DFT results

Crystal & Case & Functional & Remark & Result \\
\hline
amorphous GaZnO_x (Ga/Zn = 1/1) & Zn atom (bonded to 5 O; 3.74 Å from the defect) at an O vacancy holding two H (charge 0; as two H on metals; the missing O was bonded to 2 Ga and 1 Zn; nearest metals Ga at 1.7 Å, Ga at 2.0 Å, Zn at 2.4 Å, Zn at 3.0 Å and Zn at 3.3 Å) & DFT-r2SCAN & such values missed their lab check; a learned potential made the glass & quadrupole coupling C_Q of ⁶⁷Zn -31.9 MHz; field-gradient asymmetry η 0.80 \\
m-hafnium(IV) oxide & Si$_\text{Hf}$–W$_\text{Hf}$ complex, net spin 1 μB at charge +1 and 2 μB at charge 0, in a metastable form at charge 0 & DFT-HSE06 & the host also self-traps holes; such values missed their lab check & emission width at 0 K (hole capture at charge 0) 0.53 eV \\